decomposition of surface-bound COOH to surface-bound CO2 and H on Mo(110) with 10.7 coadsorbed O atoms per nm², 1.12 nm² surface supercell by harmonic transition-state theory on optB88-vdW//rev-vdW-DF2 (remark: the same calculation in rev-vdW-DF2 missed its lab check on clean surfaces' barriers; the layer rearranges into a lower form than its reference; the layer has a lower arrangement that the search missed; the barrier may be far too high, as the path may not begin at the reactant's lowest pose; the layer rearranges into a higher form than its reference, and a lower one may exist) → log₁₀(k_−1/s⁻¹), reverse step, per site with θ = 1 for each reacting adsorbate, T = 300 °C 1.2
bond scission of adsorbed CHCHC that gives CHC* and CH* on Si-terminated MoSi2(112) with the tetragonal crystal structure by harmonic transition-state theory on r²SCAN+rVV10//rev-vdW-DF2 (remark: the same calculation in rev-vdW-DF2 missed its lab check on barriers; the surface itself rearranges; a much lower path may exist) → log₁₀(k_−1/s⁻¹), reverse step, per site with θ = 1 for each reacting adsorbate, T = 300 °C -8.8
decomposition of adsorbed RuH(PF3)3 to adsorbed RuH(PF3)2 and adsorbed PF3 on the Ru(0001) surface by harmonic transition-state theory on r²SCAN+rVV10//rev-vdW-DF2 (remark: the same calculation in rev-vdW-DF2 missed its lab check on barriers; a bond is so stretched that an adsorbate may be little more than its pieces; a ligand is bound by another atom than usual; an earlier saddle may be higher) → log₁₀(k_−1/s⁻¹), reverse step, per site with θ = 1 for each reacting adsorbate, T = 300 °C 5.9
reaction C6H6* → cyclo[CCHCHCHCHCH]* + H* on Si-terminated C49-TiSi2(021) (axes a < c < b) by harmonic transition-state theory on RPBE//rev-vdW-DF2 → log₁₀(k_−1/s⁻¹), reverse step, per site with θ = 1 for each reacting adsorbate, T = 300 °C 0.3, log10 of the reactive sticking coefficient at 300 °C -16.6